rhombohedral dichromium triselenide (space group #148) by r2SCAN → ε<sub>2</sub> at 3 eV excluding the intraband (Drude) term 11, ε<sub>2</sub> at 5 eV excluding the intraband (Drude) term 7.9
CaAuIn4 (space group Cmcm) by r2SCAN → ε<sub>2</sub> at 0.5 eV excluding the intraband (Drude) term 104, ε<sub>2</sub> at 0.75 eV excluding the intraband (Drude) term 67, ε<sub>2</sub> at 1 eV excluding the intraband (Drude) term 52, ε<sub>2</sub> at 1.25 eV excluding the intraband (Drude) term 46, ε<sub>2</sub> at 1.5 eV excluding the intraband (Drude) term 38, ε<sub>2</sub> at 2 eV excluding the intraband (Drude) term 25
monoclinic LaTh<sub>4</sub>Se<sub>5</sub> (space group #12) by r²SCAN+rVV10 → ε<sub>2</sub> at 3 eV excluding the intraband (Drude) term 6.4, ε<sub>2</sub> at 5 eV excluding the intraband (Drude) term 5.9
tetragonal TbCr<sub>2</sub>Si<sub>2</sub> (space group #139) by r2SCAN → ε<sub>2</sub> at 3 eV excluding the intraband (Drude) term 18, ε<sub>2</sub> at 5 eV excluding the intraband (Drude) term 7.4
hexagonal YRh<sub>3</sub>Sn<sub>2</sub> (space group #183) by r2SCAN → ε<sub>2</sub> at 3 eV excluding the intraband (Drude) term 11, ε<sub>2</sub> at 5 eV excluding the intraband (Drude) term 8.6
MgMn2Ga2 (space group P4/mbm) by r2SCAN → ε<sub>2</sub> at 0.5 eV excluding the intraband (Drude) term 48, ε<sub>2</sub> at 0.75 eV excluding the intraband (Drude) term 45, ε<sub>2</sub> at 1 eV excluding the intraband (Drude) term 38, ε<sub>2</sub> at 1.25 eV excluding the intraband (Drude) term 42, ε<sub>2</sub> at 1.5 eV excluding the intraband (Drude) term 36, ε<sub>2</sub> at 2 eV excluding the intraband (Drude) term 22
rhombohedral BaNiRhCu (space group #160) by r2SCAN → ε<sub>2</sub> at 0.5 eV excluding the intraband (Drude) term 63, ε<sub>2</sub> at 0.75 eV excluding the intraband (Drude) term 22, ε<sub>2</sub> at 1 eV excluding the intraband (Drude) term 18, ε<sub>2</sub> at 1.25 eV excluding the intraband (Drude) term 20, ε<sub>2</sub> at 1.5 eV excluding the intraband (Drude) term 25, ε<sub>2</sub> at 2 eV excluding the intraband (Drude) term 18
orthorhombic Y<sub>4</sub>AlSe<sub>2</sub> (space group #63) by r²SCAN+rVV10 → ε<sub>2</sub> at 0.5 eV excluding the intraband (Drude) term 46, ε<sub>2</sub> at 0.75 eV excluding the intraband (Drude) term 32, ε<sub>2</sub> at 1 eV excluding the intraband (Drude) term 17, ε<sub>2</sub> at 1.25 eV excluding the intraband (Drude) term 16, ε<sub>2</sub> at 1.5 eV excluding the intraband (Drude) term 14, ε<sub>2</sub> at 2 eV excluding the intraband (Drude) term 13
tetragonal V<sub>5</sub>MoAl<sub>2</sub> (space group #139) by r2SCAN → ε<sub>2</sub> at 3 eV excluding the intraband (Drude) term 22, ε<sub>2</sub> at 5 eV excluding the intraband (Drude) term 9.5
ScB12 (space group Fm-3m) by r2SCAN → ε<sub>2</sub> at 3 eV excluding the intraband (Drude) term 11, ε<sub>2</sub> at 5 eV excluding the intraband (Drude) term 9.5
orthorhombic BaCa<sub>2</sub>Si<sub>6</sub> (space group #71) by r2SCAN → ε<sub>2</sub> at 0.5 eV excluding the intraband (Drude) term 37, ε<sub>2</sub> at 0.75 eV excluding the intraband (Drude) term 21, ε<sub>2</sub> at 1 eV excluding the intraband (Drude) term 18, ε<sub>2</sub> at 1.25 eV excluding the intraband (Drude) term 17, ε<sub>2</sub> at 1.5 eV excluding the intraband (Drude) term 19, ε<sub>2</sub> at 2 eV excluding the intraband (Drude) term 14
cubic MoMnIrSi (space group #216) by r2SCAN → ε<sub>2</sub> at 3 eV excluding the intraband (Drude) term 21, ε<sub>2</sub> at 5 eV excluding the intraband (Drude) term 13
tetragonal HfPd<sub>5</sub>Zn<sub>4</sub> (space group #123) by r2SCAN → ε<sub>2</sub> at 3 eV excluding the intraband (Drude) term 7.9, ε<sub>2</sub> at 5 eV excluding the intraband (Drude) term 7.5
tetragonal MgRh<sub>2</sub>Al<sub>2</sub> (space group #127) by r2SCAN → ε<sub>2</sub> at 0.5 eV excluding the intraband (Drude) term 42, ε<sub>2</sub> at 0.75 eV excluding the intraband (Drude) term 25, ε<sub>2</sub> at 1 eV excluding the intraband (Drude) term 21, ε<sub>2</sub> at 1.25 eV excluding the intraband (Drude) term 18, ε<sub>2</sub> at 1.5 eV excluding the intraband (Drude) term 15, ε<sub>2</sub> at 2 eV excluding the intraband (Drude) term 15
YbCoGa5 (space group P4/mmm) by r2SCAN → ε<sub>2</sub> at 0.5 eV excluding the intraband (Drude) term 40, ε<sub>2</sub> at 0.75 eV excluding the intraband (Drude) term 35, ε<sub>2</sub> at 1 eV excluding the intraband (Drude) term 30, ε<sub>2</sub> at 1.25 eV excluding the intraband (Drude) term 29, ε<sub>2</sub> at 1.5 eV excluding the intraband (Drude) term 26, ε<sub>2</sub> at 2 eV excluding the intraband (Drude) term 25
tetragonal LaRuGeF (space group #129) by r2SCAN → ε<sub>2</sub> at 3 eV excluding the intraband (Drude) term 11, ε<sub>2</sub> at 5 eV excluding the intraband (Drude) term 9.2